Simulation summary

C12H12O2S in P1; r2SCAN+SOC; valence spin splitting: 1 meV; conduction spin splitting: 0.00 meV
C18H18O2S2 in P21/c; r2SCAN+rVV10; electron mass (along b): 2.3 m_e; electron mass (along [10−1]): 14 m_e; electron mass (along [101]): 27 m_e
AuInS2 in Pnma; r2SCAN+rVV10; volume: 24.2 Å³/atom
LaSc2 in P-3m1; DFT-r2SCAN; volume: 28.6 Å³/atom
VMo3Rh6 in P2_1/m; DFT-r2SCAN; net magnetic moment: 0.07 μB/atom
KLiBeCl4 in P2_1/m; DFT-r2SCAN; electron mass (at 8° from the normal to the ab plane): 0.45 m_e; electron mass (along b): 0.47 m_e; electron mass (at 8° from a): 0.48 m_e
Na2LiI2Br in Cmc2_1; r2SCAN shifted to the HSE06 gap+SOC; onset of direct absorption at 1 per μm: 4.80 eV; computed onset above band gap: 0.07 eV; onset of direct absorption at 10 per μm: 5.90 eV; direct absorption at 589 nm: 0.00 per μm; efficiency of an ideal solar cell 0.5 μm thick by direct absorption: 0.0 %
K2Cd3F8 in C2/m; DFT-r2SCAN; distance to the next valence band: 0.09 eV
La4Pd2O in I4/mmm; DFT-r2SCAN; colour CIELAB (L*): 75; colour CIELAB (a*): -4; colour CIELAB (b*): 13; colour CIELAB (C*): 13
CoPd2 in Pnma; DFT-r2SCAN; magnetisation: 0.78 T; spin polarisation at Fermi level: -54 %
Ga2Se2S in Imm2; r2SCAN+rVV10; mean electron effective mass: 0.20 m_e
Ag3NiF6 in P2_1/c; DFT-HSE06; computed band gap: 1.56 eV